{"compound": "hexagonal Ti6Se5O", "space_group": "P-62m", "method": "hybrid DFT (HSE06)", "remark": "doubtful: the cell and its end members may not have kept one structure", "excess enthalpy over a mechanical mixture of P-6m2 TiO and P-6m2 TiSe [meV per atom]": 180.3}